Calculated properties

## distorted, bare (100) slab of cubic TaN, O atom (in Cl4MoO; bonded to Mo, and to Ta of the surface) of reacted MoOCl4 (split into Cl4Mo (on N and Ta) and O (on Ta)), surface concentration Γ = 0.65 nm⁻²
r2SCAN+rVV10 results
remark: the thin slab distorts; the surface is metastable, as it has a lower form; other products may be lower
bond length O-Mo: 2.13 Å
bond length O-Ta (to the surface): 1.79 Å
height above the adsorbate-free surface's top heavy atom: 1.5 Å